First-principles data

1. ordered PbSe₀.₅S₀.₂₅Te₀.₂₅ in Pm: DFT (LDA) (remark: doubtful: it relaxed to a cell whose proportions differ from the given one's by over 8%) lowest optical phonon at the zone centre (negative if imaginary) -32.06 cm⁻¹
2. Ni₆HfAl in P6̄m2: DFT-r2SCAN lowest optical phonon at the zone centre (negative if imaginary) 98.35 cm⁻¹
3. Co₄FeNi₃ in Im3̄m: DFT-r2SCAN lowest optical phonon at the zone centre (negative if imaginary) 92.67 cm⁻¹
4. YCuSi in P-62m: PET-OMat-S (machine-learned potential) lowest optical phonon at the zone centre (negative if imaginary) 102.8 cm⁻¹
5. Mg₂PbSiAs₄ in I4̄: SevenNet-l3i5 (machine-learned potential) lowest optical phonon at the zone centre (negative if imaginary) 54.38 cm⁻¹
6. ZnN₆ in C2, -0.8% (001) biaxial strain: DFT-PBEsol lowest optical phonon at the zone centre (negative if imaginary) 50.68 cm⁻¹, mean electronic relative permittivity 3.100, long-wavelength refractive index (mean over directions) 1.761
7. KNa₂P in Pmmn: DFT-r2SCAN lowest optical phonon at the zone centre (negative if imaginary) 52.01 cm⁻¹
8. Cd3N2 in C2/m, on the lattice of Ca3N2: PET-MAD-S 1.6 (machine-learned potential) lowest optical phonon at the zone centre (negative if imaginary) -25.43 cm⁻¹
9. MoW₂Ru₉ in P3̄m1: PET-MAD-S 1.6 (machine-learned potential) lowest optical phonon at the zone centre (negative if imaginary) 71.90 cm⁻¹
10. HRhS₂ in Pmn2₁, +1% (010) biaxial strain: PET-OMAD-S+D3(BJ) (machine-learned potential) lowest optical phonon at the zone centre (negative if imaginary) 84.11 cm⁻¹
11. YZrLi2 in Fm-3m: SevenNet-l3i5 (machine-learned potential) lowest optical phonon at the zone centre (negative if imaginary) 139.8 cm⁻¹
12. NiAuIn2 in P-3m1: DFT-r2SCAN lowest optical phonon at the zone centre (negative if imaginary) 102.2 cm⁻¹
13. Ni₂Te in P6₃/mmc: DFT-PBEsol lowest optical phonon at the zone centre (negative if imaginary) 88.25 cm⁻¹
14. SrAu₂Cd in R3̄m: DFT-PBEsol lowest optical phonon at the zone centre (negative if imaginary) 54.51 cm⁻¹, resistivity from phonons at 300 K (in the basal plane) 8.587 μΩ cm, resistivity from phonons at 300 K (along c) 29.62 μΩ cm, electron-phonon coupling constant λ 0.369, electrons' mean free path at 300 K 12.29 nm
15. wurtzite InSb: PET-OMAD-S (machine-learned potential) lowest optical phonon at the zone centre (negative if imaginary) 32.89 cm⁻¹, mean lattice thermal conductivity at 300 K 9.253 W/(m K), lattice thermal conductivity across the c axis at 300 K 8.700 W/(m K), lattice thermal conductivity along the c axis at 300 K 10.36 W/(m K), mean lattice thermal conductivity at 300 K with a single isotope of each element 9.292 W/(m K) [experiment: InSb (F-43m): thermal conductivity 18 W/(m K) (1e+17 carriers per cm³, 273 K, n-type); InSb (cubic, F-43m): thermal conductivity 0.17 W/(cm K) (300 K); InSb (sphalerite, F-43m): thermal conductivity 16 W/(m K) (300 K)]
16. SrAl in Cmcm: DFT-PBEsol lowest optical phonon at the zone centre (negative if imaginary) 92.06 cm⁻¹
17. TiPtHg in P4/nmm, shear strain of +1.2% between the [100] and [001] directions: DFT-HSE06 lowest optical phonon at the zone centre (negative if imaginary) 45.19 cm⁻¹
18. Ca₂YS₃ in P3̄m1, under uniaxial strain of +3% in the [0001] direction, other dimensions fixed: DFT-r2SCAN lowest optical phonon at the zone centre (negative if imaginary) 111.0 cm⁻¹
19. ordered Cd₀.₄Hg₀.₄Zn₀.₂Se in R3m, +2.4% (101̄0) biaxial strain: Stillinger-Weber (force field) lowest optical phonon at the zone centre (negative if imaginary) 31.08 cm⁻¹
20. alpha-Li₃BN₂, at p = 10 GPa: DFT (LDA) lowest optical phonon at the zone centre (negative if imaginary) 83.26 cm⁻¹
21. In3GaP3As in Cm, +2.4% biaxial strain in the (001) plane, other dimensions held: DFT-HSE06 lowest optical phonon at the zone centre (negative if imaginary) 58.00 cm⁻¹
22. RbVCl₃ in P6₃/mmc, in the CsVCl₃ lattice: MACE-MPA-0 (machine-learned potential) lowest optical phonon at the zone centre (negative if imaginary) 20.85 cm⁻¹
23. Nb5Ag in P4/mmm: DFT-HSE06 lowest optical phonon at the zone centre (negative if imaginary) 49.17 cm⁻¹
24. Na₂CuNbS₄ in I4̄2m: HSEsol lowest optical phonon at the zone centre (negative if imaginary) 62.95 cm⁻¹
25. Sc₃In₂AgSe₈ in R3m: DFT-r2SCAN lowest optical phonon at the zone centre (negative if imaginary) 46.68 cm⁻¹
26. BaLaTe2 in R-3m: SOGGA lowest optical phonon at the zone centre (negative if imaginary) 88.34 cm⁻¹
27. ScGaAl2N4 in Cmmm, -1% biaxial strain in the (100) plane: DFT-PBEsol lowest optical phonon at the zone centre (negative if imaginary) 177.2 cm⁻¹, mean lattice thermal conductivity at 300 K 17.97 W/(m K), mean lattice thermal conductivity at 300 K with a single isotope of each element 18.08 W/(m K)
28. GeS₂ in Fdd2, uniaxial strain ∥ [010]: +0.8%: DFT-PBEsol lowest optical phonon at the zone centre (negative if imaginary) 29.73 cm⁻¹
29. BeCd₄S₂Se₃ in Imm2: DFT-r2SCAN lowest optical phonon at the zone centre (negative if imaginary) 31.32 cm⁻¹, mean electronic relative permittivity 6.021, long-wavelength refractive index (mean over directions) 2.454
30. Cr₂CSn in P6₃/mmc: DFT-HSE06 (remark: doubtful) lowest optical phonon at the zone centre (negative if imaginary) 66.93 cm⁻¹
31. Si₂CN₄ in Aea2, shear strain of +1.5% between the [001] and [100] directions: DFT-PBEsol lowest optical phonon at the zone centre (negative if imaginary) 94.70 cm⁻¹, mean electronic relative permittivity 3.568, long-wavelength refractive index (mean over directions) 1.889
32. CaAg₃Ga₂ in Cmmm, +1% (001) biaxial strain: DFT-PBEsol lowest optical phonon at the zone centre (negative if imaginary) 48.54 cm⁻¹